{"formula": "aluminum arsenide (AlAs)", "case": "-1.2% uniaxial strain along [001]", "xc": "PBE", "static dielectric constant": 11.5, "experimental value": "unstrained AlAs (F-43m): static permittivity = 10.06 (300 K)"}
{"formula": "lithium aluminum disulfide (LiAlS₂)", "sg": "P3m1, No. 156", "xc": "PBEsol", "static dielectric constant": 8.2}
{"formula": "InGaO₃ II", "case": "-2% biaxial strain in the (0001) plane", "xc": "PBEsol", "static dielectric constant": 12.5}
{"formula": "K2PtCl6-type potassium hexachlorotitanate", "xc": "PBE", "static dielectric constant": 12.9}
{"formula": "K₃ClI₂", "sg": "P-3m1, No. 164", "case": "+2.4% biaxial strain in the (11-20) plane, other dimensions held", "xc": "r2SCAN", "static dielectric constant": 5.7}
{"formula": "zinc-blende gallium nitride", "case": "+0.75% uniaxial strain along [111]", "xc": "PBE", "static dielectric constant": 11.1, "experimental value": "unstrained GaN (zincblende, F-43m): static permittivity = 9.3"}
{"formula": "Ba₂TiSnO₆", "sg": "Amm2, No. 38", "case": "+0.8% uniaxial strain along [100]", "xc": "PBEsol", "static dielectric constant": 28.5}
{"formula": "cubic perovskite barium zirconate", "xc": "PBE", "remark": "doubtful", "static dielectric constant": 65.1, "experimental value": "static permittivity = 43 (perovskite, 298 K)"}